Crystal & Symmetry & Case & Functional & Remark & Result & experimental value \\
\hline
rhombohedral ScCa$_2$BiO$_6$ & R3, no. 146 & sheared by +1.12% between the [0001] and [11$\bar{2}$0] axes & r2SCAN & - & E$_{strain}$ 0.381 meV atom⁻¹; shear stress σ$_s$ 0.823 GPa & - \\
orthorhombic ordered Bi$_2$Te$_{1.5}$S$_{1.5}$ & Pmn2$_1$, no. 31 & - & LDA & - & V/N 30.2 Å3/atom & - \\
hcp Al & P63/mmc & +1.6% uniaxial strain along [0001] & HISS & - & mean Fermi speed 16.92 10⁵ m/s; longitudinal stress in uniaxial tension (+) or compression (−) 2.713 GPa & - \\
Sr2LaYAg2Se6 & Cm & - & r2SCAN & doubtful & average ε$_∞$ 6.708; n$_∞$ (orientational average) 2.590 & - \\
C5P4 & R3c & at 1.5 GPa & rVV10 & - & V/N 18.7 Å3/atom & - \\
monoclinic Y$_3$AlGeO$_8$ & Cm, no. 8 & - & PBEsol & without LO-TO splitting & highest-frequency Γ mode without LO–TO splitting 714 1/cm & - \\
tetragonal Cu$_3$AsSe$_4$ & I$\bar{4}$2m, no. 121 & sheared by +3% between the [110] and [001] axes & r2SCAN & - & calculated band-gap energy 0.00 eV & unstrained Cu3AsSe4 (I-42m): band gap = 0.88 eV (298 K) \\
trigonal Cs$_2$KI$_3$ & P$\bar{3}$m1, no. 164 & - & PBEsol & - & elastic stiffness constant C$_{13}$ 9.05 GPa; elastic stiffness constant C$_{33}$ 14.55 GPa; elastic stiffness constant C$_{44}$ 8.71 GPa; Poisson's ratio (Hill) 0.301; polycrystalline longitudinal sound velocity 2.149 km/s; polycrystalline transverse sound velocity 1.146 km/s & - \\
monoclinic Bi$_2$Se$_2$IBr & Pm, no. 6 & [001] axis strained by +2.4%, remaining dimensions unchanged & MACE-MPA-0+D3(BJ) (machine-learned potential) & - & lowest zone-centre optic mode frequency (negative when imaginary) 36.96 1/cm & - \\
orthorhombic CuSe & Pmmn, no. 59 & - & r2SCAN+D3(BJ) & - & lowest zone-centre optic mode frequency (negative when imaginary) 62.53 1/cm & - \\
L11 PtCu & - & (11$\bar{2}$0)-plane biaxial strain: +4.5%, cell clamped out of plane & MS1 & - & mean density of states in a window of roughly ±0.2 eV centred on E$_F$ 0.462 states/eV per atom; mean Fermi speed 7.114 10⁵ m/s; E$_{strain}$ 72.08 meV atom⁻¹; average in-plane stress (tensile positive) 18.70 GPa & - \\
orthorhombic ZrPtGa$_2$ & Cmcm, no. 63 & - & PBEsol & - & Debye temperature derived from elastic moduli 322.9 K & - \\